DFT results

compound & space group & theory & heat of formation [eV/atom] \\
\hline
NiMn2TiO6 & R-3 & r2SCAN+U & -2.23 \\
praseodymium aluminum oxide PrAlO$_{3}$ & I4/mcm, tetragonal & r2SCAN & -3.55 \\
cadmium zinc phosphide CdZn$_{7}$P$_{16}$ & C2, monoclinic & r2SCAN+rVV10 & -0.29 \\
niobium sulfide Nb$_{3}$S$_{2}$ & I4/mmm, tetragonal & r2SCAN+D4 & -0.89 \\
intermetallic ReIrAl$_{3}$ & Cmcm, orthorhombic & r2SCAN & -0.61 \\
strontium tin fluoride SrSn$_{3}$F$_{12}$ & C2, monoclinic & r2SCAN & -2.95 \\
HfZr2TiFe6Al2 & P3m1 & r2SCAN & -0.31 \\
gold hafnium oxide AuHf$_{23}$O$_{48}$ & Imm2, orthorhombic & r2SCAN & -3.57 \\
AlCr$_{8}$Ge$_{2}$C$_{4}$ & P$\bar{6}$m2, hexagonal & r2SCAN & 0.02 \\
Sc3Co2Al & Fd-3m & r2SCAN & -0.30 \\
Al$_{2}$Mn$_{2}$Ni$_{5}$Cs$_{2}$O$_{14}$ & P$\bar{1}$, triclinic & r2SCAN+U+rVV10 & -1.81 \\
Ta$_{2}$Hf$_{6}$BaSb$_{4}$S$_{24}$ & C2/m, monoclinic & r2SCAN & -1.28 \\